{"compound": "gaseous OsOCl4", "system": "name: tetrachlorooxoosmium", "method": "ωB97X-D3(BJ)", "Os-O distance [Å]": 1.627, "Os-Cl distance (center to ligand) [Å]": 2.251, "smallest Cl-Os-Cl angle [degrees]": 84, "largest Cl-Os-Cl angle [degrees]": 143, "smallest Cl-Os-O angle [degrees]": 108, "largest Cl-Os-O angle [degrees]": 109}
{"compound": "gaseous OsO2Cl2⁺", "system": "doublet, cation of: dichlorodioxoosmium", "method": "ωB97X-D3(BJ)", "Os-O distance (center to ligand) [Å]": 1.657, "Os-Cl distance (center to ligand) [Å]": 2.165, "Cl-Os-Cl angle [degrees]": 100, "Cl-Os-O angle [degrees]": 109, "O-Os-O angle [degrees]": 118}
{"compound": "gaseous OsOCl4⁺", "system": "doublet, cation of: tetrachlorooxoosmium", "method": "ωB97X-D3(BJ)", "Os-O distance [Å]": 1.631, "Os-Cl distance (center to ligand) [Å]": 2.211, "smallest Cl-Os-Cl angle [degrees]": 85, "largest Cl-Os-Cl angle [degrees]": 147, "Cl-Os-O angle [degrees]": 107}